Simulation summary

Calculations on CaZr2TeO8 (Cmmm) with r2SCAN yield a lowest ω_opt(Γ) (< 0 if imaginary) of 103.0 cm^-1.
With PET-OMat-S (machine-learned potential), we obtain for L10 VPt (+1% biaxial strain parallel to (001)) a lowest ω_opt(Γ) (< 0 if imaginary) of 160.7 cm^-1.
With HSE06, we obtain for KRbMg3GeP4 (P2) (ε_[001] = -2.4%, uniaxial) a lowest ω_opt(Γ) (< 0 if imaginary) of 51.40 cm^-1.
With PBEsol, we obtain for Ni4Zn3Al (I4/mmm) (at 5 GPa) a lowest ω_opt(Γ) (< 0 if imaginary) of 170.3 cm^-1.